SrNi [#194] by r2SCAN+rVV10 => volume 28.1 Å³/atom
Ta<sub>2</sub>NiCuAl<sub>2</sub> [#12] by r2SCAN meta-GGA => volume 14.1 Å³/atom
InZr<sub>2</sub>N<sub>2</sub> [#129] by r2SCAN meta-GGA => volume 15.4 Å³/atom
Ba2CaO2I2 [I4/mmm] by r2SCAN meta-GGA => volume 27.9 Å³/atom
BaMg<sub>27</sub>B<sub>48</sub> [#189] by DFT (PBEsol) => volume 11.1 Å³/atom
Sc<sub>2</sub>TiFe<sub>5</sub>Co [#164] by r2SCAN meta-GGA => volume 14.1 Å³/atom
Ti<sub>4</sub>TaN<sub>4</sub> [#87] by r2SCAN meta-GGA => volume 10.6 Å³/atom
Li4Sr4Sb3As [Pmn21] by r2SCAN+rVV10 => volume 26.1 Å³/atom